Within RPBE, Pt₃NiGeSi₃ (#6) (remark: doubtful: it includes the strain energy of another functional's geometry) is found to have an energy relative to the composition-weighted average of Pt₄GeSi₃ and Ni₄GeSi₃ in their Pm forms of 5.225 meV/atom.